First-principles data

* zinc-blende GaP, S_{P}–Mg_{Ga} center, charge 0, atom: S with 3 Ga at 2.41 Å and 1 Mg at 2.47 Å, part of the defect: r2SCAN meta-GGA Bader charge of S (ground state) -1.03 e